1. Sc3ZrIr (C2/m): DFT-r2SCAN bulk resistivity times mean free path along the axis where the product is largest 33.7 ×10⁻¹⁶ Ω m², spin polarization P of the electric current 2 %